Calculated properties

With r2SCAN+rVV10, we obtain for scandium pyrogermanate (Sc2Ge2O7) in P2_1/m a cell volume per atom of 11.8 Å³ per atom.
With DFT-r2SCAN, we obtain for the (01-11) facet of strontium indium germanide Sr2InGe3 in P3m1 a γ_surf of 0.57 J m⁻².
Calculations on the cesium zinc aluminum fluoride CsZnAlF6 in Pnma with DFT-r2SCAN yield a net spin moment of 0.00 Bohr magnetons per atom.
With DFT-r2SCAN, we obtain for Nb6Zn7 intermetallic in R-3m a net spin moment of 0.00 Bohr magnetons per atom.
Calculations on skutterudite Sn3Ir2Se3 with r2SCAN+rVV10 yield a formation energy per atom of -0.53 eV atom⁻¹.
Calculations on Cd5OS4 in I-4m2 (atoms: as cut) with G0W0@r2SCAN yield a theoretical Eg^G₀W₀ of 1.93 eV.
Calculations on the zirconium nickel carbide Zr3NiC in Cmcm with DFT-r2SCAN yield a cell volume per atom of 16.8 Å³ per atom.
Calculations on NaBa3Mg8(PO4)8 in P-1 with r2SCAN0 yield a cell volume per atom of 15.0 Å³ per atom.
With r2SCAN+rVV10, we obtain for AlTi4Te8 in F-43m a maximum magnetic moment on an individual atom of 0.77 μB and a saturation magnetic polarisation Js of 0.00 T.
Calculations on the (011) surface of NaNbO3 in Pmc21 with r2SCAN+rVV10 yield a γ_surf of 1.05 J m⁻².
With DFT-r2SCAN, we obtain for CaGd2BeO5 in Pna21 a G of 83 GPa and a Young's modulus of elasticity of 213 GPa.
With DFT-r2SCAN, we obtain for NiAuIn intermetallic in P6_3/mmc a net spin moment of 0.00 Bohr magnetons per atom.
With r2SCAN+rVV10, we obtain for AgIn2AlSb2Te2 in P-4m2 a formation energy per atom of -0.26 eV atom⁻¹.
Calculations on Ag2HgGeTeS3 in Cm with r2SCAN+rVV10 yield a theoretical direct gap Eg^dir of 0.31 eV.
With DFT-r2SCAN, we obtain for YScIr3Al intermetallic in R3m a D_calc of 11.91 g cm⁻³, an energy relative to competing phases of 63 meV per atom, a cohesion energy of 6.50 eV atom⁻¹ and a density of states at the Fermi level of 0.50 per eV per atom.
Calculations on Zr3CSb in Cmcm with DFT-r2SCAN yield a G of 82 GPa and a Young's modulus of elasticity of 205 GPa.
With DFT-PBEsol, we obtain for LaCu5Si3 in Cmcm a net spin moment of 0.00 Bohr magnetons per atom.
Calculations on the C4P2F12(12-1) surface in P2_1/c with r2SCAN+rVV10 yield a γ_surf of 0.11 J m⁻².
With DFT-r2SCAN, we obtain for the (001) facet of sodium iridate (Na2IrO3) in C2/m a γ_surf of 1.06 J m⁻².
Calculations on PbSi4Te4Se in R3m with vdW-DF-cx yield a cell volume per atom of 25.4 Å³ per atom.
Calculations on K2ZnGeO4 in Pca2_1 with DFT-HSE06 yield a theoretical band gap Eg of 4.79 eV.
Calculations on AgAl3As2Te2 in P-4m2 with a search for surface states (r2SCAN) yield a theoretical energy depth to which empty surface states extend into the bandgap of 0.00 eV, a theoretical extent of occupied surface states into the band gap of 0.00 eV and a theoretical portion of the bandgap spanned by surface states of 0.00 eV.
Calculations on CaPdIn5 in P4/mmm with DFT-r2SCAN yield a net spin moment of 0.00 Bohr magnetons per atom.
With DFT-r2SCAN, we obtain for η-Zr3Zn3O a G of 80 GPa and a Young's modulus of elasticity of 199 GPa.